| Crystal | Symmetry | Functional | Average distance d_avg from W to the 3 nearest atoms [Å] |
|---|---|---|---|
| Ta2W2CN | P2/m | r²SCAN | 2.161 |